DFT results

Calculations on Pd3Bi2Se2 (C2/m) (+3% biaxial strain in the (010) plane, other dimensions held) with PBEsol yield an average nearest-neighbor distance of 2.579 Å, a minimum first-shell distance around Bi of 2.830 Å and a longest Bi–neighbour distance in the first coordination sphere of 3.057 Å.
With PBE, we obtain for Sc3Y2GaN6 (R3) (on the lattice of Sc3In2GaN6) an average nearest-neighbor distance of 2.061 Å and an average distance from the Y site to its 4 nearest neighbors of 2.236 Å.
With PBE+D3(BJ), we obtain for palladous bromide (C2/c) (under +1.2% shear between [001] and [010]) an average nearest-neighbor distance of 2.453 Å, a minimum first-shell distance around Pd of 2.453 Å and a longest Pd–neighbour distance in the first coordination sphere of 2.455 Å.
Calculations on HfNb2N3 (I4/mmm) (on the lattice of HfZr2N3) with PBE (remark: doubtful) yield an average nearest-neighbor distance of 2.221 Å.
With PBEsol, we obtain for a 2D sheet of plumbous chloride (isotropic in-plane strain of +4.5%) an average nearest-neighbor distance of 2.924 Å, a vertical distance between the top and bottom atoms of 2.721 Å, a minimum first-shell distance around Pb of 2.924 Å and a longest Pb–neighbour distance in the first coordination sphere of 2.924 Å.
With PBE, we obtain for lead zirconate titanate 50/50 (P4/mmm) (same cell size and shape as Ba2ZrTiO6) an average nearest-neighbor distance of 2.186 Å and an average distance from the Pb site to its 12 nearest neighbors of 2.925 Å.
Calculations on Hf4TiCN4 (R3m) (-4.5% biaxial strain in the (10-10) plane, other dimensions held) with PBE yield an average nearest-neighbor distance of 2.157 Å, a minimum first-shell distance around Hf of 2.150 Å and a longest Hf–neighbour distance in the first coordination sphere of 2.280 Å.
With PBEsol, we obtain for CuNi3In2 (P-6m2) (+1% biaxial strain in the (0001) plane, other dimensions held) an average nearest-neighbor distance of 2.501 Å, a minimum first-shell distance around In of 2.569 Å and a longest In–neighbour distance in the first coordination sphere of 2.576 Å.
Calculations on Co2Ni2GeSi3 (Pm) (-1.5% (001) biaxial strain, out-of-plane dimension fixed) with PBE yield an average nearest-neighbor distance of 2.278 Å, a minimum first-shell distance around Ge of 2.332 Å and a longest Ge–neighbour distance in the first coordination sphere of 2.600 Å.
With PBEsol, we obtain for La2FeAlO6 (Fm-3m) an average nearest-neighbor distance of 2.045 Å.
Calculations on silicon(IV) oxide (P6322) (+2.4% (10-10) biaxial strain, out-of-plane dimension fixed) with PBE yield an average nearest-neighbor distance of 1.628 Å, a minimum first-shell distance around Si of 1.625 Å and a longest Si–neighbour distance in the first coordination sphere of 1.637 Å.
With PBEsol, we obtain for hcp copper an average nearest-neighbor distance of 2.521 Å, a unit cell dimension a of 2.521 Å, a c-axis lattice parameter of 4.117 Å and an average distance from the Cu site to its 12 nearest neighbors of 2.521 Å.
With PBE, we obtain for ZrTi2MoSi8 (C222) (ε = -3.6% along [001], all other strain components zero) an average nearest-neighbor distance of 2.531 Å, a minimum first-shell distance around Zr of 2.634 Å and a longest Zr–neighbour distance in the first coordination sphere of 2.858 Å.
Calculations on Fe2Pd3Ag3 (P4mm) (same cell size and shape as Fe2Co3Ag3) with PBE yield an average nearest-neighbor distance of 2.636 Å and an average first-shell bond length around the Pd site of 2.670 Å.
With r²SCAN, we obtain for NbHf3O8 (P2/m) (ε = +3% along [010], all other strain components zero) an average nearest-neighbor distance of 2.072 Å, a minimum first-shell distance around Hf of 2.070 Å and a longest Hf–neighbour distance in the first coordination sphere of 2.118 Å.
Calculations on palladium disulfide (Pbca) (+2% (001) biaxial strain, out-of-plane dimension fixed) with PBE+D3(BJ) yield an average nearest-neighbor distance of 2.178 Å, a minimum first-shell distance around Pd of 2.367 Å and a longest Pd–neighbour distance in the first coordination sphere of 2.370 Å.
With PBEsol, we obtain for Ga2PSb (R3m) (same cell size and shape as Ga2AsSb) an average nearest-neighbor distance of 2.473 Å and an average distance from the P site to its 4 nearest neighbors of 2.479 Å.
Calculations on CuMg (Pm-3m) (under +1.5% shear between [001] and [110]) with r²SCAN yield an average nearest-neighbor distance of 2.679 Å, a minimum first-shell distance around Mg of 2.679 Å and a longest Mg–neighbour distance in the first coordination sphere of 2.717 Å.
With r²SCAN, we obtain for Cd2PdIn (F-43m) (same cell size and shape as Mg2PdIn) an average nearest-neighbor distance of 2.871 Å and an average distance from the Cd site to its 8 nearest neighbors of 2.871 Å.
Calculations on Y2Hf3C4P (R3m) (same cell size and shape as Sc2Hf3C4P) with PBEsol yield an average nearest-neighbor distance of 2.307 Å and an average first-shell bond length around the Y site of 2.402 Å.
Calculations on WMo2N3 (C2/m) (+5.4% shear strain between [100] and [010]) with r²SCAN yield an average nearest-neighbor distance of 2.130 Å, a minimum first-shell distance around W of 2.117 Å and a longest W–neighbour distance in the first coordination sphere of 2.219 Å.
Calculations on GaAlAsSb (P3m1) (+1.6% (0001) biaxial strain, out-of-plane dimension fixed) with PBE yield an average nearest-neighbor distance of 2.568 Å, a minimum first-shell distance around Al of 2.578 Å and a longest Al–neighbour distance in the first coordination sphere of 2.718 Å.
Calculations on GaAl2B2N5 (R3m) (ε = -3.6% along [0001], all other strain components zero) with PBE yield an average nearest-neighbor distance of 1.688 Å, a minimum first-shell distance around B of 1.494 Å and a longest B–neighbour distance in the first coordination sphere of 1.499 Å.
Calculations on W6Ag (Fmmm) (+1.6% (100) biaxial strain, out-of-plane dimension fixed) with PBEsol yield an average nearest-neighbor distance of 2.733 Å, a minimum first-shell distance around Ag of 2.751 Å and a longest Ag–neighbour distance in the first coordination sphere of 3.326 Å.